When CaPd2Sn [C2/m] is calculated with GGA-PBEsol, the computed energy gap is 0.00 eV.
We ran HSE06 on AlB4N3P2 [#160] (biaxial ε∥ = -1%, (0001) plane) and found that its computed energy gap is 1.10 eV.
We ran HSE06 on Ga3BP3Sb [#38] (in the unit cell of Al3BP3Sb) and found that its computed min. direct gap is 1.522 eV.
When HfSe3 (hafnium selenide) [#11] (uniaxial strain ∥ [010]: -1.5%) is calculated with HISS, the computed min. direct gap is 1.482 eV.
We ran rVV10 on SnHfSe2Te2 [#12] (biaxial ε∥ = +1%, (100) plane) and found that its cell parameter a is 14.35 Å, its lattice parameter b is 3.970 Å, its lattice constant c is 7.382 Å, its mass per unit volume is 6.501 g/cm3, its mean NN distance is 2.848 Å and its min. Sn–1NN distance is 2.940 Å.
When Au8OF6 [#148] is calculated with HSE06, the mean atomic volume is 17.0 Å³ per atom.
We ran PET-OMAD-S (machine-learned potential) on Ga5PSb4 [Cm] and found that its GH is 29.06 GPa, its isotropic Young's modulus in the Voigt–Reuss–Hill (VRH) scheme is 73.68 GPa, its Poisson's ratio νH in the Hill approximation is 0.268, its estimated Vickers hardness (empirical correlation) is 4.388 GPa, its longitudinal sound speed in the polycrystalline material is 4.113 km/s and its aggregate shear-wave velocity VS is 2.315 km/s.
When intermetallic Ni5Al3 [#65] (biaxial ε∥ = +3%, (010) plane) is calculated with OFR2, the electronic density of states near the Fermi level (within about 0.2 eV) is 0.456 states/eV per atom, the elastic strain energy is 13.29 meV per atom and the average in-plane normal stress (+ tensile, − compressive) is 6.023 GPa.
When Zn2HgSeTe2 [#44] (uniaxial strain ∥ [010]: +0.5%) is calculated with GGA-PBEsol (remark: without LO-TO splitting), the ω_max(Γ) is 193 cm-1.
When intermetallic Ti2WCu [#225] is calculated with r²SCAN, the λ is 0.319 and the conduction-electron mean free path at 300 K is 5.958 nm.
We ran PET-OMat-S (machine-learned potential) on InGaAl2N4 (indium gallium aluminum nitride) [#166] (biaxial ε∥ = -1%, (0001) plane) and found that its elastic strain energy is 3.319 meV per atom and its average in-plane normal stress (+ tensile, − compressive) is -5.452 GPa.
We ran HISS on Pb6S5 (lead sulfide) [#12] (biaxial ε∥ = +1%, (001) plane) and found that its elastic strain energy is 0.896 meV per atom and its average in-plane normal stress (+ tensile, − compressive) is 0.524 GPa.